Calculated properties

HSE06 gives Zr on In's site next to interstitial F in bixbyite In2O3 in Ia-3 (charge +1, spin 1/2, on the In site with 6 O at a mean 2.19 Å, about C1 symmetry, nucleus: O with 2 In at 2.13 to 2.33 Å, 1 Zr at 2.14 Å and 1 F at 2.23 Å, with the most spin) (remark: a lower, rearranged state exists) a ¹⁷O hyperfine coupling (A_xx + A_yy + A_zz)/3 of -52.8 MHz, a ¹⁷O anisotropic hfi parameter (A∥ − a)/2 of -127 MHz, a C_Q(¹⁷O) of -12.9 MHz, a nuclear quadrupole coupling asymmetry η of 0.14, a ∫(ρ↑ − ρ↓) dV over the atom's Voronoi cell of 0.836 electrons and a net s-electron spin within the atom's projector augmented-wave sphere of 0.013 electrons.